Calculated properties

amorphous silicon oxynitride (N/(N+O) = 0.77); DFT-r2SCAN (remark: a learned potential made the glass); ε(0) 7.43
a-Y0.67Hf0.19Zr0.14O1.67; r2SCAN with HSE06's shift (remark: a learned potential made the glass); calculated Tauc band gap 5.29 eV; RI at 633 nm 2.032